| crystal | theory | remark | result |
|---|---|---|---|
| Al18.1Pb9.1Ge6.3Zr5.9O60.6 glass | r2SCAN+rVV10 | a learned potential made the glass | harmonic heat capacity (100 K) 0.176 J/(g K); harmonic heat capacity (150 K) 0.258 J/(g K); harmonic heat capacity (200 K) 0.323 J/(g K); harmonic heat capacity (250 K) 0.375 J/(g K); harmonic heat capacity (300 K) 0.414 J/(g K); harmonic heat capacity (400 K) 0.468 J/(g K) |
| C:H glass (67 at.% C and 33 at.% H, density 2.518 g/cm³) | r2SCAN+rVV10 | a learned potential made the glass; the glass is under strong stress; this method failed its lab check; its conductivities tend to be low | Allen-Feldman thermal conductivity (100 K) 0.416 W/(m K); Allen-Feldman thermal conductivity (150 K) 0.756 W/(m K); Allen-Feldman thermal conductivity (200 K) 1.09 W/(m K); Allen-Feldman thermal conductivity (250 K) 1.39 W/(m K); Allen-Feldman thermal conductivity (400 K) 2.05 W/(m K); Allen-Feldman thermal conductivity (500 K) 2.32 W/(m K) |